First-principles data

We ran r2SCAN on a (102) slab of Zn2OSe (I-42d) (Zn termination above Zn2O2Se2, from the bulk band edges) and found that its VBM depth below vacuum is 5.9 eV.
We ran r2SCAN on the (100) surface of Zn3BeSe4 (P-43m) (ending in half a plane of Zn over 2 Se, from the bulk band edges) and found that its VBM depth below vacuum is 5.6 eV.
When the (110) surface of Pb3P2S8 (P213) (ending in S over half a plane of Pb2S4, S, P, S, Pb, Pb and S, from the bulk band edges) is calculated with HSE06, the VBM depth below vacuum is 6.4 eV.
When a (11-20) slab of wurtzite InP (InP termination above InP, from the bulk band edges) is calculated with r2SCAN+rVV10, the VBM depth below vacuum is 5.3 eV. Experimentally, InP (F-43m) has an ionisation energy of 5.7 eV (photoemission threshold).
We ran r2SCAN+rVV10 on the (001) surface of MnSn5Se6 (C2/m) (ending in half a plane of Sn over Se, from the bulk band edges) and found that its VBM depth below vacuum is 4.0 eV.
When the (10-10) surface of BaSb2O6 (P-31m) (ending in half a plane of BaO2 over Sb, from the bulk band edges) is calculated with r2SCAN, the VBM depth below vacuum is 7.0 eV.
We ran r2SCAN on a (100) slab of half-Heusler YAuSn (F-43m) (a half-occupied layer of Au termination above YSn, from the bulk band edges) and found that its VBM depth below vacuum is 3.9 eV.
When a (20-1) slab of BaBiBS4 (C2/m) (Ba termination above S, from the bulk band edges) is calculated with HSE06, the VBM depth below vacuum is 5.5 eV.
When the (010) surface of Tb3GaO6 (Cmc21) (ending in 2 O over O, from the bulk band edges) is calculated with r2SCAN (remark: 4f levels left out), the VBM depth below vacuum is 7.0 eV.
We ran HSE06 on a (101) slab of chalcopyrite BeGeP2 (a half-occupied layer of P termination above Be, from the bulk band edges) and found that its VBM depth below vacuum is 5.3 eV.
When the (001) surface of Sc2GeS4 (Pnma) (ending in S over Ge, from the bulk band edges) is calculated with HSE06, the VBM depth below vacuum is 6.1 eV.
We ran r2SCAN+U on a (001) slab of Ba2MnTaO6 (I4/mmm) (a half-occupied layer of Ba termination above O, from the bulk band edges) and found that its VBM depth below vacuum is 3.6 eV.
We ran HSE06 on the (100) surface of Ba2CaMoO6 (Fm-3m) (ending in CaMoO4 over O, from the bulk band edges) and found that its VBM depth below vacuum is 6.3 eV.
We ran r2SCAN+U on a (010) slab of SrVO3 (P21/m) (SrVO3 termination above SrVO3, from the bulk band edges) and found that its VBM depth below vacuum is 3.7 eV.
When a (100) slab of Sr5Ge2P6 (Pbam) (a half-occupied layer of Sr termination above P, from the bulk band edges) is calculated with r2SCAN+rVV10, the VBM depth below vacuum is 2.7 eV.
When a (11-20) slab of ordered GeTe0.875Se0.125 (R3m) (a half-occupied layer of Ge2Te4 termination above Ge, from the bulk band edges) is calculated with HSE06, the VBM depth below vacuum is 4.7 eV.